{"compound": "quartz (silica)", "space_group": "P3₂21", "system": "carbon-on-oxygen substitution, global-minimum configuration found for each charge state", "method": "r2SCAN meta-GGA", "remark": "not checked against measurements", "E(−1/−2) - E_VBM [eV]": 4.80, "pressure coefficient of the (-1/-2) charge transition level with respect to the valence band edge [meV/GPa]": -28, "d[E_C − ε(-1/-2)]/dP [meV/GPa]": 121}
{"compound": "argutite (germanium dioxide)", "system": "arsenic interstitial defect", "method": "DD-RSH-CAM", "remark": "a lower state may be missing; the guest may have taken a host atom's site; an unsure finite-size correction; the host's gap may be too wide; this method missed its lab check", "E(+5/+3) - E_VBM [eV]": 2.79, "E_CBM - E(+5/+3) [eV]": 2.44}
{"compound": "CO on Te's site in free-standing monolayer 2H-MoTe2", "method": "dielectric-dependent range-separated hybrid r2SCAN", "remark": "the defect holds the carrier little better than the perfect sheet does; such values missed their lab check", "E(−1/−2) - E_VBM [eV]": 1.88, "E_CBM - E(−1/−2) [eV]": 0.02, "(-1/-2) charge transition level relative to the vacuum level [eV]": -3.52}
{"compound": "hexagonal lanthanum oxide", "space_group": "P3̄m1", "system": "manganese-on-lanthanum substitution, total magnetic moment 3 μB for q = +1 and 4 μB for q = 0, metastable configuration at q = +1", "method": "r2SCAN meta-GGA", "remark": "one charge is never the lowest (negative U); may be a broken-symmetry spin state; the host itself traps this carrier about as well; this method missed its lab check", "E(+1/0) - E_VBM [eV]": 0.99, "E_CBM - E(+1/0) [eV]": 3.24}